Calculated properties

Within HSE06, L12 Pt3Sn (space group Pm-3m) (+0.5% biaxial strain in the (111) plane) (remark: without LO-TO splitting) is found to have a maximum zone-center phonon frequency (no LO-TO splitting) of 173 cm^-1.

rhombohedral Ga2InBP4 (space group R3m) (under biaxial strain of +1% in the (0001) plane, other dimensions fixed) was studied in PBEsol (remark: without LO-TO splitting), where its maximum zone-center phonon frequency (no LO-TO splitting) equals 703 cm^-1.

hexagonal Cu3Ta (space group P-6m2) was studied in MACE-MPA-0 (machine-learned potential) (remark: without LO-TO splitting), where its maximum zone-center phonon frequency (no LO-TO splitting) equals 202 cm^-1.

trigonal SnGe (space group P3m1) was studied in r2SCAN (remark: without LO-TO splitting), where its maximum zone-center phonon frequency (no LO-TO splitting) equals 254 cm^-1.

cubic CuMoVTi (space group F-43m) was studied in MACE-MPA-0 (machine-learned potential) (remark: without LO-TO splitting), where its maximum zone-center phonon frequency (no LO-TO splitting) equals 205 cm^-1.

Hg5MgS4Te2 (space group P3m1) was studied in MACE-MPA-0 (machine-learned potential) (remark: without LO-TO splitting), where its maximum zone-center phonon frequency (no LO-TO splitting) equals 280 cm^-1.

Within PBEsol, W2GeSi3 (space group C2) (remark: without LO-TO splitting) is found to have a maximum zone-center phonon frequency (no LO-TO splitting) of 373 cm^-1.

Within EAM (force field), NiPt (space group R-3m) (+1.5% biaxial strain in the (10-10) plane) (remark: without LO-TO splitting) is found to have a maximum zone-center phonon frequency (no LO-TO splitting) of 244 cm^-1.